{"compound": "PdTaY2S6", "space_group": "P21/m", "method": "r2SCAN+rVV10", "mean atomic volume [Å3/atom]": 19.8}
{"compound": "TaMg", "space_group": "P4/nmm", "method": "DFT-r2SCAN", "mean atomic volume [Å3/atom]": 20.4}
{"compound": "MoCrO3", "space_group": "R3c", "method": "DFT-r2SCAN", "mean atomic volume [Å3/atom]": 10.6}
{"compound": "MgFeGeVO6", "space_group": "P1", "method": "r2SCAN+U", "mean atomic volume [Å3/atom]": 10.1}